{"formula": "Mg3ZnS2O2", "sg": "Cmmm", "xc": "SevenNet-0 (machine-learned potential)", "remark": "doubtful: the cell and its end members may not have kept one structure", "enthalpy of mixing ΔH_mix from the Cmmm end members Mg3ZnO4 and Mg3ZnS4 [meV/atom]": 329.1}